monoclinic AuGe2 in C2/c, no. 15 was studied in DFT-r2SCAN, where its G-modulus equals 16.0 GPa, its Young's modulus (Y) equals 44.5 GPa, its Poisson ratio (ν) equals 0.39, its mass density equals 8.44 g cm⁻³, its modulus of hydrostatic compression equals 58.4 GPa and its A^U equals 3.1.
Within DFT-r2SCAN, orthorhombic La3Rh2Zn2Si4 in Immm, no. 71 is found to have a G-modulus of 68.5 GPa, a Young's modulus (Y) of 169 GPa, a Poisson ratio (ν) of 0.23, a mass density of 6.55 g cm⁻³, a modulus of hydrostatic compression of 104 GPa and an A^U of 0.33.
tetragonal SrLa2Mg3 in P4/mmm, no. 123 was studied in DFT-r2SCAN, where its G-modulus equals 17.8 GPa, its Young's modulus (Y) equals 44.2 GPa, its Poisson ratio (ν) equals 0.24, its mass density equals 3.64 g cm⁻³, its modulus of hydrostatic compression equals 28.7 GPa and its A^U equals 2.3.
Within DFT-r2SCAN, tetragonal Hf5TaSi4 in P4/m, no. 83 is found to have a G-modulus of 112 GPa, a Young's modulus (Y) of 274 GPa, a Poisson ratio (ν) of 0.22, a mass density of 11.2 g cm⁻³, a modulus of hydrostatic compression of 161 GPa and an A^U of 0.29.
Within DFT-r2SCAN, tetragonal Ca5AuSi2 in I4/mcm, no. 140 is found to have a G-modulus of 25.2 GPa, a Young's modulus (Y) of 63.2 GPa, a Poisson ratio (ν) of 0.25, a mass density of 3.45 g cm⁻³, a modulus of hydrostatic compression of 42.2 GPa and an A^U of 0.48.
Within DFT-r2SCAN, hexagonal YAuAl in P-62m, no. 189 is found to have a G-modulus of 46.5 GPa, a Young's modulus (Y) of 121 GPa, a Poisson ratio (ν) of 0.30, a mass density of 8.32 g cm⁻³, a modulus of hydrostatic compression of 101 GPa and an A^U of 0.80.
hexagonal Ag5Au in P-62m, no. 189 was studied in DFT-r2SCAN, where its G-modulus equals 29.7 GPa, its Young's modulus (Y) equals 81.9 GPa, its Poisson ratio (ν) equals 0.38, its mass density equals 11.7 g cm⁻³, its modulus of hydrostatic compression equals 110 GPa and its A^U equals 0.31.
orthorhombic Ru5Ir3 in Pmm2, no. 25 was studied in DFT-r2SCAN, where its G-modulus equals 185 GPa, its Young's modulus (Y) equals 473 GPa, its Poisson ratio (ν) equals 0.28, its mass density equals 16.3 g cm⁻³, its modulus of hydrostatic compression equals 355 GPa and its A^U equals 0.21.
Within DFT-r2SCAN, orthorhombic Mg4InSn3 in Pmmm, no. 47 is found to have a G-modulus of 13.2 GPa, a Young's modulus (Y) of 36.4 GPa, a Poisson ratio (ν) of 0.38, a mass density of 5.07 g cm⁻³, a modulus of hydrostatic compression of 49.9 GPa and an A^U of 1.5.
Within DFT-r2SCAN, hexagonal GdMgGa in P-62m, no. 189 is found to have a G-modulus of 48.8 GPa, a Young's modulus (Y) of 116 GPa, a Poisson ratio (ν) of 0.19, a mass density of 6.06 g cm⁻³, a modulus of hydrostatic compression of 61.9 GPa and an A^U of 0.33.
tetragonal Ba4Sr5Ir in I4/mmm, no. 139 was studied in DFT-r2SCAN, where its G-modulus equals 7.1 GPa, its Young's modulus (Y) equals 17.6 GPa, its Poisson ratio (ν) equals 0.24, its mass density equals 3.60 g cm⁻³, its modulus of hydrostatic compression equals 11.0 GPa and its A^U equals 0.57.
t-BaSnF4 was studied in r2SCAN+rVV10, where its G-modulus equals 20.9 GPa, its Young's modulus (Y) equals 52.5 GPa, its Poisson ratio (ν) equals 0.26, its mass density equals 5.49 g cm⁻³, its modulus of hydrostatic compression equals 32.8 GPa and its A^U equals 2.0. In experiments on it, the density is 5.15 g/cm³ (tetragonal, X-ray density).
Within r2SCAN+rVV10, orthorhombic Ba3AlS4Br in Pnma, no. 62 is found to have a G-modulus of 23.2 GPa, a Young's modulus (Y) of 59.5 GPa, a Poisson ratio (ν) of 0.28, a mass density of 4.27 g cm⁻³, a modulus of hydrostatic compression of 44.8 GPa and an A^U of 0.20.
orthorhombic AgCrHfS4 in Imma, no. 74 was studied in DFT-r2SCAN, where its G-modulus equals 28.0 GPa, its Young's modulus (Y) equals 75.3 GPa, its Poisson ratio (ν) equals 0.35, its mass density equals 5.43 g cm⁻³, its modulus of hydrostatic compression equals 81.0 GPa and its A^U equals 0.58.
monoclinic Y4IrTe2S in P2/m, no. 10 was studied in r2SCAN+rVV10, where its G-modulus equals 37.7 GPa, its Young's modulus (Y) equals 96.3 GPa, its Poisson ratio (ν) equals 0.28, its mass density equals 6.66 g cm⁻³, its modulus of hydrostatic compression equals 71.5 GPa and its A^U equals 0.67.
Within DFT-r2SCAN, Zr2TiSnO8 in P2 is found to have a G-modulus of 75.1 GPa, a Young's modulus (Y) of 199 GPa, a Poisson ratio (ν) of 0.32, a mass density of 5.60 g cm⁻³, a modulus of hydrostatic compression of 184 GPa and an A^U of 0.58.